Calculated properties

[DFT-HSE06] alpha-Al2O3 in R-3c, Rh on Al's site, charge +2, spin 1, about C1 symmetry: sum of Al atomic spin populations = 0.02 electrons, sum of O atomic spin populations = 0.84 electrons, sum of Rh atomic spin populations = 1.14 electrons
[PBEsol on HSE06 geometries] wurtzite AlN in P63mc, Ga on Al's site next to S on N's site, charge 0, spin 1/2, about Cs symmetry: sum of Al atomic spin populations = 0.31 electrons, sum of Ga atomic spin populations = 0.24 electrons, sum of N atomic spin populations = 0.45 electrons, sum of S atomic spin populations = 0.00 electrons